Calculated properties

- ZnF2·4H2O (Pca21): r²SCAN+rVV10 electron m* (∥ b) 0.50 m_e, me*[001] 0.50 m_e, electron effective mass along the a axis 0.51 m_e
- Pd15Mg4Ca (No. 123): r2SCAN interband ε2 at 0.5 eV 64, interband ε2 at 0.75 eV 45, interband ε2 at 1 eV 31, interband ε2 at 1.25 eV 22, interband ε2 at 1.5 eV 18, interband ε2 at 2 eV 16
- monoclinic perovskite bismuth manganese trioxide (No. 15): r²SCAN+U 44 component of the elastic stiffness tensor in Voigt notation 41.8 GPa, 55 component of the elastic stiffness tensor in Voigt notation 63.4 GPa, 66 component of the elastic stiffness tensor in Voigt notation 66.8 GPa, 15 component of the elastic stiffness tensor in Voigt notation 26.1 GPa, 25 component of the elastic stiffness tensor in Voigt notation 14.0 GPa, 35 component of the elastic stiffness tensor in Voigt notation -5.7 GPa
- Sc3Ti (Imm2): r2SCAN V/N 23.1 Å³ per atom
- LaEuGa3O7 (Cmm2): r2SCAN mean atoms-in-molecules (AIM) basin volume for La 19.0 Å3, mean atoms-in-molecules (AIM) basin volume for Eu 18.8 Å3, mean atoms-in-molecules (AIM) basin volume for Ga 9.0 Å3, mean atoms-in-molecules (AIM) basin volume for O 15.3 Å3
- T2-phase Ta5GeB2: r2SCAN Ta 5d orbital occupancy per atom 4.0, occupied Ta 5d band center relative to the Fermi level -2.40 eV, Ge 4s orbital occupancy per atom 1.2, occupied Ge 4s band center relative to the Fermi level -9.84 eV, Ge 4p orbital occupancy per atom 3.0, occupied Ge 4p band center relative to the Fermi level -3.80 eV
- Co2K3O4 (No. 15): r²SCAN+U electron band mass 2.50 m_e
- BiSnPd2 (No. 57): r2SCAN PDOS(EF) of palladium 4d orbitals per eV per atom of Pd 0.31, PDOS(EF) of tin 5s orbitals per eV per atom of Sn 0.091, PDOS(EF) of tin 5p orbitals per eV per atom of Sn 0.48, PDOS(EF) of bismuth 6s orbitals per eV per atom of Bi 0.054, PDOS(EF) of bismuth 6p orbitals per eV per atom of Bi 0.50
- Mo2ZnBaO8 (No. 164): r2SCAN valence-band hole effective mass within the ab plane 2.1 m_e, effective hole mass along the crystallographic c axis 11 m_e
- La6SbP2S3 (No. 12): r²SCAN+rVV10 occupied Sb 5p band center relative to the Fermi level -2.27 eV, P 3p orbital occupancy per atom 3.8, occupied P 3p band center relative to the Fermi level -2.60 eV, S 3p orbital occupancy per atom 4.6, occupied S 3p band center relative to the Fermi level -4.41 eV
- Zn10Ni2La (No. 69): r2SCAN Re(ε) at 633 nm -6.2, absorptive part ε2 of the complex permittivity for 633 nm light 24
- InSrTlCl6 (No. 163): r²SCAN+rVV10 valence-band hole effective mass within the ab plane 1.6 m_e, effective hole mass along the crystallographic c axis 0.95 m_e
- CH5B9Br5Cs (No. 129): r²SCAN+rVV10 shifted to the HSE06 gap real part of the refractive index at 589 nm with the electric field perpendicular to c 1.84, nc(589 nm) 1.85
- CaCsPS4 (No. 11): HSE06 calculated bandgap 3.79 eV
- C19H16O3 (No. 2): r²SCAN+rVV10 shifted to the HSE06 gap refractive index at 589 nm at 14° to the c axis 1.63, real part of the refractive index at 589 nm with the electric field 40° off the a axis 2.11, real part of the refractive index at 589 nm with the electric field 50° off the a axis 2.46
- Mg3IrZn8 (R3m): r2SCAN CIELAB lightness L* 85, CIE a* 0.00, b* coordinate in CIELAB colour space 2, colour coordinate C* (CIELAB) 2